DFT results

crystal, symmetry, case, functional, remark, work function Φ [eV]
Nb2W, -, "(001) slab, ~10 Å thick, outermost Nb replaced by Si", optPBE-vdW, -, 4.75
monoclinic FeNi3P2(110), C2/c, slab thickness = 13.5 Å, GGA-PBEsol, -, 4.87
tetragonal Ti6CN2(001), P4_2/mnm, slab thickness = 13.7 Å, HSE, -, 3.02
Y3NiZn2Al3, P-62m, "(10-10) surface, 18.0 Å film", r²SCAN, -, 3.00
MnFe2Co3, Cmmm, "(010) surface, 6.0 Å film", GGA-PBEsol, -, 4.99
SrCaPtAu, F-43m, "(110) surface, 10.2 Å film", HSE, doubtful, 2.48
orthorhombic Pd3Se2(100), Cmcm, slab thickness = 3.6 Å, SOGGA, -, 4.83
PtCoGe, -, "(010) film, about 9 Å thick (on the ordered crystal's own axes), with Ru for the outermost Co", r²SCAN, doubtful, 4.83
tetragonal Mn3Ni(100), I4/mmm, slab thickness = 8.7 Å, r²SCAN, doubtful, 4.19
trigonal Pt2AuTe3(0001), P-3m1, slab thickness = 10.2 Å, r²SCAN, -, 5.00
tetragonal SrCuGa2Al(100), I-4m2, slab thickness = 4.2 Å, GGA-PBEsol, -, 3.46
Rh5In6, Immm, "(001) surface, 6.8 Å film", r2SCAN+SOC, -, 4.49
CaMgBi, -, "(100) slab, ≈9-Å-thick layer, indices in the ordered crystal's lattice basis", PBEsol+D3(BJ), -, 3.66
Ir2CoZn, -, "(100) slab, ~9 Å thick, outermost Co replaced by Mn", r²SCAN, doubtful, 4.76
Co2AlGe2, -, "(0001) film, about 9 Å thick (on the ordered crystal's own axes), with Si for the outermost Ge", SCAN+rVV10, -, 5.10
Hf3SiC, Cmcm, "(110) surface, 6.5 Å film", r²SCAN, -, 3.47
rhombohedral PdRhSe3(10-10), R-3, slab thickness = 7.3 Å, HSE, -, 5.29
Nb4GeC2Sb, P-6m2, "(11-20) surface, 4.9 Å film", r2SCAN+SOC, -, 4.03
rhombohedral Sc4IrCu2Al(10-10), R-3m, slab thickness = 5.3 Å, GGA-PBEsol, -, 3.49
monoclinic ordered Rb0.5K0.5N2(010), C2/m, slab thickness = 4.4 Å, r²SCAN, -, 1.28
Ag2BrCl3, Pm, "sheet, 5 layers", r2SCAN+D4, doubtful, 7.02
monoclinic Hf3PTe3(010), P2_1/m, slab thickness = 3.8 Å, r²SCAN, -, 4.25
Sc2NO, C2/c, "(001) surface, 6.7 Å film", HSE, -, 1.79
TiCoPtGa, I-4m2, "(100) surface, 5.8 Å film", GGA-PBEsol, -, 4.40
tetragonal NbZnGa(100), P4/nmm, slab thickness = 5.5 Å, HSE, -, 4.45
InAlSb2, Cm, "(010) surface, 8.4 Å film", GGA-PBEsol, -, 4.37
orthorhombic BaInAs(001), Pnma, slab thickness = 9.5 Å, r²SCAN, -, 3.45
rhombohedral Sr2PdZn(11-20), R3m, slab thickness = 6.6 Å, r²SCAN, -, 2.92
tetragonal TbIr2Si2(100), I4/mmm, slab thickness = 8.1 Å, GGA-PBEsol, -, 4.37
tetragonal CaTiIr2Ge(100), I-4m2, slab thickness = 8.1 Å, GGA-PBEsol, -, 3.79
tetragonal Ru2NiAl3(110), P4/mmm, slab thickness = 8.4 Å, GGA-PBEsol, -, 4.90
tetragonal CoNi2Ga3(101), P4/mmm, slab thickness = 10.7 Å, r2SCAN+rVV10, -, 4.39